First-principles data

| formula | symmetry | case | theory | remark | solute–vacancy binding energy (positive = attractive) [eV] |
|---|---|---|---|---|---|
| Al1 Ru1 | Pm3̄m | niobium diffusing by the vacancy mechanism, starting from Nb on Ru's site and a vacancy of Ru, whose lowest pair has Nb moved to Al's site | PBEsol on r2SCAN geometries | not checked against measurements; the host rearranges differently round the pair and the lone vacancy | 0.60 |